Simulation summary

With r2SCAN meta-GGA, we obtain for Ba2Mg3Sn4 (space group C2/m) a cell volume per atom of 30.6 Å3/atom.

With r²SCAN+rVV10, we obtain for ScSnSe3 (space group Cmc21) an interband ε2 at 0.5 eV of 1.6, an interband ε2 at 0.75 eV of 4.2, an interband ε2 at 1 eV of 2.5, an interband ε2 at 1.25 eV of 1.4, an interband ε2 at 1.5 eV of 1.1 and an interband ε2 at 2 eV of 6.8.

Calculations on Sc2Pt4GaAl (space group P4/mmm) with r2SCAN meta-GGA yield an average atomic basin volume of scandium from Bader analysis of 9.3 Å³, an average atomic basin volume of platinum from Bader analysis of 22.6 Å³, an average atomic basin volume of gallium from Bader analysis of 12.7 Å³ and an average atomic basin volume of aluminum from Bader analysis of 6.6 Å³.

With r2SCAN meta-GGA, we obtain for BaZnGa2Sn (space group No. 44) an elastic constant C11 of 74.0 GPa, an elastic constant C12 of 38.0 GPa, an elastic constant C13 of 34.1 GPa, an elastic constant C22 of 73.7 GPa, an elastic constant C23 of 36.8 GPa and an elastic constant C33 of 92.4 GPa.